r²SCAN-L gives AsAl4B3N8 in P3m1, no. 156 an electron effective mass m* of 0.79 m_e.
TASK gives Cs6BiSbTe6 in R3m a median optical transition energy of 6.233 eV.
hybrid DFT (HSE06) gives RaAg2SiS4 in I222, no. 23 a volume per atom of 24.0 Å³ per atom.
When PuSb (fcc, Fm-3m) is measured, the density is 9.86 g/cm³. DFT (PBEsol) gives CsCl-type PuSb an a-axis length of 3.701 Å, a mass density of 11.98 g cm⁻³, a mean nearest-neighbor separation of 3.206 Å and a minimum nearest-neighbour distance for Pu of 3.206 Å.